Simulation summary

Ni5Pd6Cu (space group Immm, no. 71)
functional: r2SCAN
mean Bader charge (Ni): 0.28 e
mean Bader charge (Pd): -0.27 e
mean Bader charge (Cu): 0.23 e

ScRhAu (space group P63/mmc, no. 194)
functional: r2SCAN
nearest neighbours (Sc–Rh): 2.65 Å
nearest neighbours (Au–Au): 2.75 Å